## Cu1 F5 Zn1 (space group C2/c), $\mathrm{Cl_{F}}$ center (site 1 of 3), 1 in 20
vdW-DF2 results
remark: not the ground state; doubtful: it includes the strain energy of another functional's geometry
substitution energy E$_{sub}$: 1.74 eV

## LiNbO3-type LiTaO$_{3}$
revM11 results
calculated largest eigenvalue gap in the neighborhood of the Fermi level: 11.21 eV
calculated energy gap between occupied and unoccupied states: 11.21 eV
experiment: band gap = 4.7 eV